Simulation summary

| Compound | Symmetry | System | Functional | Remark | Substitutional energy [eV] |
|---|---|---|---|---|---|
| Sn2GeS3Se3 | P3m1 | Cl substituting for Se (site 2 of 3), 1 in 12 | SCAN+rVV10 | doubtful: the cell isn't fully relaxed | -1.2 |